Computed values

bare cubic TaN(100), distorted, surface Ta atom (bonded to 5 N, and to O of the adsorbate; 0.7 Å below the adsorbate-free surface's top heavy atom; one of 2 alike) beside intact adsorbed Mo(CO)6, coverage 0.65 per nm² by r2SCAN on r2SCAN+rVV10 geometries (remark: the thin slab distorts; the surface is metastable, as it has a lower form) -> Bader effective charge of tantalum in the ground state 1.99 e, final-state Bader charge of Ta, including the core-hole charge 1.50 e